Simulation summary

## Al4 Mn2 Ni1 Zn1 (space group Pmmm), -4.5% (001) biaxial strain
DFT (PBE) results
theoretical band-gap energy: 0.00 eV

## CdMnS2 (space group P3m1)
DFT (PBEsol) results
theoretical band-gap energy: 0.29 eV
experiment: Mn0.5Cd0.5S (alloy): optical gap = 2.24 eV (powder, direct-gap plot, (αhν)^2, diffuse reflectance Tauc plot)

## In1 P1, -3% (001) biaxial strain
GW (G₀W₀@PBE) results
theoretical band-gap energy: 0.99 eV
experiment: unstrained In1 P1 (cubic (-43m), F-43m): band gap = 1.35 eV

## Li7 O6 Zr1 (space group R3)
DFT (PBEsol) results
theoretical band-gap energy: 0.00 eV